Relaxed structures from a DFT study of Cl on S's site at the perfect screw dislocation in ZnS (F-43m)

They can include metastable forms and reference structures, such as a clean host or a free molecule. Learned potentials proposed many of the starting structures, and made any amorphous part.

The defect in the dipole's cell (ClS287Zn288, net moment 1 μB), relaxed in r2SCAN:
576
Lattice="20.1315 -18.6379 1.9058 19.5898 18.6379 -1.9058 0 0 15.2456" pbc="T T T"
Zn 24.98 6.644 -0.653
Zn 13.956 9.671 -0.678
Zn 27.185 9.753 -0.735
S 24.982 8.976 -0.592
S 13.95 11.998 -0.619
S 22.783 5.853 -0.543
Zn 18.363 6.58 -0.533
S 18.365 8.912 -0.527
Zn 20.558 9.711 -0.501
S 20.548 12.042 -0.372
Zn 16.139 12.785 -0.406
Zn 22.739 12.84 -0.414
S 22.689 15.169 -0.183
S 16.109 15.109 -0.127
Zn 18.286 15.91 -0.093
S 1.873 -0.379 0.182
Zn 4.053 0.428 0.226
Zn 37.187 0.371 0.284
Zn 11.916 -2.739 0.394
S 35.002 -0.426 0.398
S 8.466 -0.346 0.413
S 4.029 2.753 0.448
Zn 6.22 3.537 0.617
Zn 32.736 3.478 0.673
S 6.226 5.866 0.661
S 32.72 5.813 0.806
Zn 29.718 -5.868 0.864
S 29.915 -3.564 0.876
Zn 30.512 0.454 0.872
S 30.513 2.766 0.908
Zn 8.435 6.604 0.88
Zn 28.297 6.627 1.032
Zn 10.655 9.66 0.976
Zn 9.793 -5.754 1.136
S 10.657 2.681 1.06
S 12.857 5.778 1.113
S 28.291 8.962 1.143
Zn 10.634 0.354 1.155
S 26.092 5.865 1.233
S 15.061 8.884 1.239
S 7.591 -6.549 1.322
Zn 12.868 3.442 1.258
Zn 26.096 3.534 1.254
Zn 15.06 6.553 1.275
Zn 23.866 9.744 1.328
S 9.805 -3.423 1.368
S 28.346 -0.352 1.439
S 17.287 2.683 1.427
S 23.902 2.751 1.429
S 19.475 5.817 1.378
Zn 21.669 6.617 1.363
S 21.67 8.949 1.396
Zn 17.256 9.677 1.378
Zn 19.478 3.487 1.468
S 17.247 12.007 1.494
S 23.858 12.076 1.47
Zn 19.436 12.808 1.55
Zn 5.284 -2.661 1.649
S 15.126 -0.457 1.551
Zn 17.311 0.354 1.629
Zn 23.931 0.426 1.624
S 21.749 -0.38 1.694
Zn 31.928 -2.811 1.823
S 19.392 15.134 1.794
Zn 21.574 15.94 1.758
S 19.678 -3.504 2.026
Zn 21.866 -2.699 2.018
Zn 15.252 -2.761 2.056
S 5.162 -0.354 2.115
Zn 0.769 0.397 2.115
S 26.31 -3.443 2.156
S 38.308 -0.408 2.157
Zn 19.755 -15.146 2.334
S 17.527 -6.628 2.339
S 24.152 -6.561 2.337
Zn 19.717 -5.83 2.27
S 13.082 -3.552 2.304
Zn 28.458 -2.583 2.294
Zn 7.334 0.45 2.321
S 17.563 -15.938 2.389
S 19.751 -12.814 2.435
Zn 21.946 -12.02 2.441
S 21.952 -9.687 2.419
Zn 17.533 -8.958 2.446
Zn 26.356 -5.781 2.449
Zn 33.854 0.333 2.357
Zn 15.336 -12.068 2.545
Zn 24.149 -8.896 2.482
S 33.838 2.673 2.544
S 7.334 2.768 2.534
S 15.335 -9.737 2.585
Zn 13.107 -5.866 2.553
S 31.683 -0.505 2.595
S 28.569 -9.699 2.673
Zn 31.611 6.601 2.739
S 30.811 -6.657 2.796
Zn 29.395 3.533 2.841
S 9.544 5.809 2.815
Zn 10.905 -8.907 2.875
Zn 9.539 3.475 2.922
S 29.398 5.858 2.924
S 11.761 8.881 2.904
S 10.903 -6.572 2.996
Zn 11.756 6.552 3.003
Zn 24.978 6.645 3.148
Zn 13.967 9.633 3.149
Zn 27.184 9.753 3.075
Zn 33.005 -5.911 3.218
S 11.802 -0.519 3.209
S 13.973 2.647 3.194
S 27.196 2.778 3.161
S 16.168 5.776 3.196
S 24.981 8.976 3.214
S 13.973 11.953 3.229
Zn 6.469 -5.779 3.26
Zn 27.199 0.458 3.329
Zn 16.17 3.443 3.313
Zn 22.782 3.523 3.328
S 22.781 5.853 3.263
Zn 18.363 6.577 3.278
S 18.365 8.909 3.284
Zn 20.558 9.709 3.311
Zn 8.584 -2.617 3.43
Zn 13.981 0.307 3.411
S 20.592 2.721 3.383
S 20.547 12.04 3.442
Zn 16.151 12.767 3.419
Zn 22.738 12.839 3.399
S 6.414 -3.443 3.508
S 33.032 -3.611 3.646
S 18.436 -0.416 3.562
S 25.027 -0.351 3.553
Zn 20.619 0.394 3.573
S 22.688 15.167 3.637
Zn 35.178 -2.756 3.735
S 16.121 15.088 3.717
Zn 18.291 15.905 3.734
Zn 18.542 -2.733 3.901
S 16.366 -3.541 3.978
S 22.964 -3.473 3.962
Zn 25.143 -2.658 3.994
S 1.878 -0.378 4
Zn 4.057 0.429 4.04
Zn 37.188 0.362 4.096
S 20.866 -15.913 4.226
S 20.826 -6.599 4.19
Zn 16.41 -5.863 4.239
Zn 23.018 -5.802 4.215
Zn 11.918 -2.741 4.206
S 35.005 -0.449 4.203
S 8.464 -0.347 4.225
Zn 16.447 -15.179 4.318
Zn 23.056 -15.115 4.265
S 23.055 -12.784 4.349
Zn 18.638 -12.057 4.347
S 18.64 -9.724 4.35
Zn 20.835 -8.931 4.316
S 4.031 2.754 4.262
S 16.441 -12.845 4.435
S 25.259 -9.665 4.404
S 14.22 -6.642 4.447
S 27.468 -6.556 4.388
S 29.704 -3.44 4.363
Zn 6.221 3.538 4.429
Zn 25.252 -11.999 4.459
Zn 14.222 -8.969 4.504
Zn 27.466 -8.896 4.548
Zn 32.725 3.459 4.479
S 6.228 5.866 4.473
Zn 29.676 -5.765 4.606
Zn 30.516 0.362 4.588
S 32.712 5.797 4.615
S 30.516 2.696 4.683
Zn 8.438 6.607 4.689
S 12.013 -9.703 4.752
Zn 10.644 9.706 4.761
Zn 9.794 -5.755 4.948
S 10.656 2.676 4.872
S 12.863 5.761 4.931
Zn 28.289 6.64 4.855
Zn 10.633 0.35 4.967
S 26.082 5.884 5.045
S 28.288 8.971 4.959
S 7.591 -6.548 5.133
Zn 12.87 3.429 5.073
Zn 26.072 3.559 5.064
Zn 15.066 6.536 5.093
S 15.072 8.863 5.064
Zn 23.867 9.742 5.138
S 9.806 -3.423 5.179
S 28.322 -0.346 5.236
S 17.288 2.68 5.24
S 23.885 2.761 5.24
S 19.475 5.813 5.189
Zn 21.67 6.613 5.174
S 21.672 8.945 5.207
Zn 17.261 9.668 5.196
Zn 19.48 3.482 5.281
S 17.253 11.995 5.319
S 23.86 12.074 5.281
S 15.128 -0.459 5.365
Zn 17.314 0.35 5.443
Zn 23.896 0.438 5.43
Zn 19.436 12.804 5.367
Zn 31.753 -2.756 5.472
Zn 5.282 -2.662 5.465
S 21.722 -0.38 5.503
S 19.38 15.128 5.624
Zn 21.562 15.935 5.578
S 19.635 -3.514 5.833
Zn 21.805 -2.699 5.816
Zn 15.257 -2.763 5.871
S 5.162 -0.356 5.93
Zn 0.763 0.392 5.93
S 26.252 -3.445 5.957
Zn 28.419 -2.617 6.026
S 38.301 -0.413 5.974
Zn 19.754 -15.151 6.146
S 17.514 -6.637 6.15
S 24.129 -6.569 6.147
Zn 19.702 -5.839 6.079
S 13.084 -3.553 6.117
Zn 7.333 0.449 6.134
S 17.561 -15.947 6.201
S 19.747 -12.82 6.246
S 21.944 -9.693 6.23
Zn 26.326 -5.782 6.245
Zn 33.849 0.314 6.153
Zn 21.942 -12.026 6.252
Zn 17.524 -8.966 6.257
Zn 24.141 -8.904 6.291
S 33.83 2.658 6.35
S 7.333 2.766 6.346
Zn 15.328 -12.078 6.356
S 15.327 -9.746 6.396
Zn 13.108 -5.866 6.366
S 31.662 -0.503 6.366
S 28.568 -9.694 6.481
S 30.781 -6.6 6.548
Zn 31.607 6.593 6.548
Zn 29.403 3.499 6.622
S 9.544 5.808 6.624
Zn 10.905 -8.905 6.689
Zn 9.539 3.474 6.732
S 29.4 5.834 6.725
S 11.754 8.888 6.686
S 10.904 -6.571 6.808
Zn 11.753 6.558 6.804
Zn 27.183 9.758 6.891
Zn 32.981 -5.882 7.016
S 11.804 -0.519 7.022
S 13.974 2.645 7.012
S 27.184 2.8 6.957
S 16.172 5.771 7.016
Zn 24.973 6.652 6.965
S 24.979 8.982 7.029
Zn 13.959 9.642 6.951
S 13.954 11.959 7.016
Zn 6.47 -5.779 7.071
Zn 27.16 0.49 7.092
Zn 16.172 3.439 7.129
Zn 22.779 3.524 7.149
S 22.779 5.854 7.078
Zn 18.366 6.571 7.093
S 18.369 8.902 7.102
Zn 20.561 9.705 7.124
Zn 8.587 -2.616 7.241
Zn 13.983 0.305 7.226
S 20.591 2.718 7.2
Zn 16.129 12.777 7.224
Zn 22.742 12.835 7.211
S 32.935 -3.575 7.334
S 6.418 -3.443 7.319
S 24.998 -0.343 7.35
S 20.552 12.034 7.255
S 18.437 -0.42 7.381
Zn 20.618 0.391 7.397
S 22.693 15.164 7.446
Zn 35.104 -2.775 7.539
S 16.044 15.089 7.536
Zn 18.224 15.893 7.549
Zn 18.545 -2.737 7.731
Zn 25.029 -2.655 7.749
S 16.368 -3.544 7.797
S 22.884 -3.489 7.757
S 1.87 -0.383 7.816
Zn 37.161 0.348 7.91
Zn 4.05 0.424 7.854
S 20.862 -15.918 8.039
S 20.806 -6.611 8.001
Zn 22.995 -5.816 8.023
S 29.682 -3.421 8.029
Zn 11.92 -2.74 8.019
S 34.975 -0.459 8.016
S 8.467 -0.346 8.037
Zn 16.438 -15.19 8.128
Zn 23.052 -15.12 8.077
Zn 20.823 -8.941 8.126
Zn 16.409 -5.866 8.054
S 4.026 2.748 8.075
S 16.434 -12.855 8.245
S 23.051 -12.789 8.161
Zn 18.63 -12.066 8.158
S 18.63 -9.733 8.161
S 25.252 -9.672 8.214
S 27.447 -6.563 8.184
Zn 6.217 3.531 8.241
Zn 25.248 -12.005 8.27
Zn 14.22 -8.973 8.316
S 14.219 -6.646 8.26
Zn 32.724 3.454 8.286
S 6.222 5.86 8.284
Zn 27.459 -8.906 8.356
Zn 29.638 -5.752 8.37
Zn 30.523 0.355 8.374
S 32.712 5.792 8.425
S 30.514 2.69 8.482
Zn 8.433 6.597 8.499
Zn 10.643 9.683 8.548
S 12.011 -9.71 8.563
S 10.657 2.68 8.683
S 12.857 5.777 8.742
Zn 28.296 6.629 8.658
Zn 9.795 -5.754 8.76
Zn 10.635 0.353 8.779
S 28.291 8.964 8.767
S 7.591 -6.545 8.946
Zn 12.868 3.441 8.884
Zn 26.075 3.565 8.878
S 26.084 5.888 8.857
Zn 15.061 6.549 8.904
S 15.062 8.878 8.874
S 9.808 -3.422 8.991
S 28.286 -0.275 8.995
S 19.478 5.812 9.005
Zn 21.671 6.614 8.991
S 21.673 8.945 9.022
Zn 17.256 9.674 9.003
Zn 23.868 9.742 8.955
S 17.29 2.679 9.056
S 23.891 2.758 9.057
Zn 19.482 3.481 9.098
S 17.245 12 9.122
S 23.862 12.074 9.095
S 15.13 -0.459 9.18
Zn 19.431 12.801 9.173
Zn 31.779 -2.807 9.281
Zn 5.286 -2.662 9.275
S 21.732 -0.383 9.325
Zn 17.316 0.35 9.26
Zn 23.905 0.433 9.254
Zn 28.142 -2.544 9.396
S 19.38 15.127 9.411
Zn 21.562 15.935 9.379
S 19.655 -3.512 9.662
S 26.108 -3.474 9.697
Zn 15.257 -2.763 9.686
Zn 21.836 -2.701 9.67
S 5.163 -0.356 9.741
Zn 0.741 0.382 9.743
S 38.276 -0.422 9.789
Zn 19.707 -5.838 9.899
S 13.085 -3.553 9.93
Zn 7.334 0.45 9.945
S 17.551 -15.957 10.012
Zn 19.743 -15.16 9.957
S 21.933 -9.702 10.04
S 17.518 -6.636 9.965
S 24.109 -6.584 9.956
Zn 26.305 -5.807 10.035
Zn 33.814 0.308 9.971
S 19.74 -12.828 10.057
Zn 21.934 -12.035 10.063
Zn 17.525 -8.966 10.071
Zn 24.128 -8.917 10.099
Zn 15.327 -12.081 10.168
S 15.328 -9.748 10.208
Zn 13.108 -5.867 10.178
S 31.627 -0.515 10.174
S 33.824 2.656 10.161
S 7.335 2.769 10.158
S 28.56 -9.706 10.29
S 30.776 -6.625 10.303
Zn 29.417 3.502 10.431
S 9.544 5.815 10.437
Zn 31.612 6.596 10.357
Zn 10.905 -8.907 10.499
Zn 9.54 3.48 10.544
S 29.406 5.837 10.533
S 11.746 8.916 10.502
S 10.905 -6.573 10.619
Zn 11.751 6.579 10.617
Zn 27.186 9.753 10.701
Zn 32.982 -5.829 10.79
S 11.804 -0.517 10.833
S 13.973 2.65 10.82
S 27.196 2.811 10.768
S 16.17 5.778 10.824
Zn 24.98 6.646 10.785
S 24.982 8.977 10.844
Zn 13.954 9.67 10.761
S 13.946 11.991 10.823
Zn 6.471 -5.778 10.885
Zn 27.166 0.505 10.909
Zn 16.171 3.445 10.939
S 22.784 5.853 10.893
Zn 18.365 6.577 10.903
S 18.366 8.908 10.91
Zn 20.559 9.708 10.935
Zn 13.982 0.31 11.036
S 20.598 2.72 11.015
Zn 22.787 3.524 10.965
Zn 16.131 12.781 11.031
Zn 22.74 12.837 11.022
S 6.419 -3.442 11.131
Zn 8.588 -2.616 11.052
S 20.549 12.038 11.064
S 32.759 -3.611 11.2
S 18.444 -0.417 11.196
S 25.024 -0.351 11.172
Zn 20.627 0.393 11.216
S 16.066 15.105 11.284
S 22.69 15.166 11.252
Zn 18.248 15.902 11.329
Cl 29.264 -3.665 11.383
Zn 34.911 -2.82 11.354
Zn 18.551 -2.733 11.548
S 16.373 -3.541 11.611
S 22.971 -3.472 11.602
Zn 25.156 -2.655 11.647
S 1.87 -0.383 11.621
Zn 37.125 0.333 11.721
Zn 4.05 0.425 11.662
S 20.826 -6.601 11.818
Zn 11.92 -2.739 11.83
S 34.934 -0.474 11.835
S 8.467 -0.345 11.848
S 20.852 -15.926 11.851
Zn 16.433 -15.193 11.94
Zn 23.042 -15.129 11.889
Zn 20.83 -8.933 11.941
Zn 16.412 -5.864 11.867
Zn 23.018 -5.802 11.85
S 4.028 2.751 11.884
S 23.041 -12.798 11.973
Zn 18.631 -12.064 11.971
S 18.636 -9.73 11.974
S 25.231 -9.69 12.025
S 27.401 -6.613 11.996
S 16.435 -12.856 12.057
Zn 25.238 -12.021 12.082
Zn 14.222 -8.971 12.127
S 14.222 -6.644 12.072
Zn 6.219 3.536 12.053
Zn 32.733 3.468 12.098
S 6.228 5.866 12.096
Zn 27.434 -8.951 12.169
Zn 29.627 -6.039 12.171
Zn 30.547 0.362 12.18
S 32.718 5.805 12.237
S 30.529 2.706 12.294
Zn 8.439 6.608 12.314
S 12.014 -9.707 12.373
Zn 10.647 9.716 12.378
S 10.657 2.683 12.494
S 12.857 5.782 12.547
Zn 28.3 6.627 12.469
Zn 9.795 -5.754 12.571
Zn 10.635 0.355 12.59
S 28.293 8.961 12.579
Zn 12.868 3.445 12.692
Zn 26.094 3.546 12.706
S 26.092 5.874 12.675
Zn 15.06 6.556 12.711
S 15.061 8.886 12.678
S 7.593 -6.548 12.757
S 9.808 -3.423 12.803
S 28.338 -0.28 12.761
S 19.477 5.816 12.815
Zn 21.671 6.616 12.802
S 21.672 8.947 12.832
Zn 17.255 9.679 12.812
Zn 23.868 9.743 12.765
S 17.289 2.683 12.865
S 23.903 2.757 12.871
Zn 19.481 3.485 12.907
S 17.247 12.008 12.929
S 23.86 12.075 12.905
S 15.129 -0.456 12.989
Zn 19.434 12.809 12.981
Zn 5.284 -2.661 13.084
S 21.75 -0.379 13.139
Zn 17.315 0.354 13.069
Zn 23.929 0.433 13.072
S 19.38 15.135 13.212
Zn 21.565 15.939 13.186
Zn 28.565 -2.526 13.313
S 19.674 -3.505 13.473
Zn 15.257 -2.76 13.497
Zn 21.858 -2.698 13.482
S 5.163 -0.355 13.55
Zn 0.751 0.391 13.546
S 26.397 -3.426 13.554
S 38.287 -0.414 13.587
Zn 19.716 -5.831 13.71
S 13.085 -3.551 13.741
S 17.544 -15.964 13.824
Zn 19.736 -15.161 13.768
S 17.526 -6.63 13.776
S 24.16 -6.554 13.774
Zn 33.851 0.332 13.795
Zn 7.335 0.451 13.756
S 19.743 -12.825 13.869
Zn 21.938 -12.025 13.876
S 21.948 -9.689 13.854
Zn 17.531 -8.96 13.882
Zn 24.145 -8.893 13.918
Zn 26.368 -5.766 13.887
Zn 15.333 -12.073 13.979
S 15.333 -9.741 14.019
Zn 13.108 -5.865 13.989
S 33.833 2.682 13.979
S 7.336 2.769 13.969
S 28.569 -9.691 14.104
Zn 31.04 -2.564 14.136
S 31.604 -0.298 14.125
S 30.767 -6.565 14.158
Zn 29.422 3.495 14.245
S 9.546 5.816 14.249
Zn 31.612 6.598 14.17
Zn 10.906 -8.907 14.31
S 29.406 5.833 14.346
S 11.748 8.914 14.315
S 10.905 -6.572 14.431
Zn 9.541 3.48 14.355
Zn 11.754 6.577 14.425
Zn 32.984 -5.805 14.603
S 11.802 -0.517 14.642
S 13.972 2.652 14.629
S 27.218 2.753 14.587
S 16.168 5.781 14.631
Zn 6.47 -5.779 14.694
Zn 27.243 0.425 14.749
Zn 16.169 3.447 14.747
Zn 13.98 0.311 14.844
S 20.597 2.723 14.823
Zn 22.787 3.524 14.773
S 6.416 -3.443 14.941
Zn 8.585 -2.616 14.863
S 32.988 -3.514 15.022
S 18.444 -0.414 15.002
S 25.059 -0.356 14.981
Zn 20.627 0.396 15.019
Zn 35.152 -2.719 15.129
S 16.375 -3.539 15.419
S 23.02 -3.465 15.397
Zn 18.553 -2.731 15.352
Zn 25.222 -2.66 15.416
S 20.839 -6.592 15.626
S 20.859 -15.917 15.659
Zn 23.049 -15.118 15.698
Zn 16.414 -5.861 15.676
Zn 23.032 -5.794 15.655
Zn 16.441 -15.177 15.75
S 23.052 -12.785 15.783
Zn 18.638 -12.055 15.781
S 18.644 -9.721 15.784
S 25.26 -9.664 15.838
Zn 20.838 -8.925 15.752
S 27.487 -6.555 15.828
S 16.442 -12.842 15.869
Zn 25.25 -11.999 15.892
Zn 14.223 -8.969 15.938
S 14.223 -6.642 15.882
Zn 27.465 -8.898 15.984
S 12.014 -9.705 16.185
